With PET-OMat-S (machine-learned potential), we obtain for gold at the tin position in BaSn3O4 (barium tin oxide) (P-62c) (1/12 substitution) an energy of substitution of 3.03 eV.
Calculations on vanadium at the molybdenum position (site 2 of 4) in intermetallic TaMo7 (R-3m) (1/28 substitution) with HSE06 yield an energy of substitution of -0.35 eV.
Calculations on phosphorus at the oxygen position (4-fold site) in LuTaO4 (lutetium tantalum oxide) (P2/c) (1/16 substitution) with HSE06 yield an energy of substitution of 7.58 eV.
With MACE-MPA-0 (machine-learned potential), we obtain for iridium at the tantalum position in Ta2GaC MAX phase (1/16 substitution) an energy of substitution of 2.12 eV.
With r²SCAN, we obtain for Te substituting for Zn in Cu2ZnSiS4 (Pmn21) (1 in 4) an energy of substitution of 3.73 eV.
With PET-MAD-S 1.6 (machine-learned potential), we obtain for tin at the silicon position (next to 1 Mo, 5 Si, 2 V and 2 W) in V2WMoSi8 (vanadium tungsten molybdenum silicide) (P2/m) (1/16 substitution) an energy of substitution of 2.30 eV.
Calculations on germanium at the oxygen position in Ag3NO3Se (R3c) (1/12 substitution) with MACE-MPA-0 (machine-learned potential) yield an energy of substitution of 1.27 eV.
Calculations on lead at the indium position (site 4 of 6) in Au5Ag2In6Sb2 (gold silver indium antimonide) (P1) (1/12 substitution) with r²SCAN yield an energy of substitution of 0.43 eV.
Calculations on vanadium at the titanium position in K2TiO3 (potassium titanium oxide) (Cmcm) (1/6 substitution) with GGA-PBEsol yield an energy of substitution of 2.10 eV.
With LDA, we obtain for palladium at the chromium position in A15 Cr3Si (1/24 substitution) (remark: doubtful: it includes the strain energy of another functional's geometry) an energy of substitution of 1.58 eV.
Calculations on lead at the vanadium position in rutile VO2 (1/8 substitution) with HSE06 (remark: doubtful: it includes the strain energy of another functional's geometry) yield an energy of substitution of 5.36 eV.
Calculations on Te substituting for Se (next to 2 Ir and 1 Ni) in IrNiSe4 (C2/m) (1 in 24) with r²SCAN+rVV10 (remark: doubtful: it includes the strain energy of another functional's geometry) yield an energy of substitution of 0.25 eV.
Calculations on cobalt at the nickel position (next to 3 Ge, 3 Ni, 1 Pt and 3 Si) in Pt3Ni5Ge3Si5 (Cm) (1/10 substitution) with GGA-PBEsol yield an energy of substitution of -0.18 eV.
Calculations on Al substituting for B in SrPt2B (P3212) (1 in 9) with r²SCAN yield an energy of substitution of -0.53 eV.
With WC, we obtain for bismuth at the tin position in SnGe2Si9 (Cm) (1/4 substitution) (remark: doubtful: it includes the strain energy of another functional's geometry) an energy of substitution of 1.04 eV.
Calculations on Cr substituting for Sn in A15 V3Sn (Pm-3n) (1 in 8) with MACE-MPA-0 (machine-learned potential) yield an energy of substitution of 0.20 eV.